First-principles data

Formula	Symmetry	Functional	Theoretical smallest direct gap [eV]
CaBe2As2	P-3m1	GW (G₀W₀@PBE)	2.402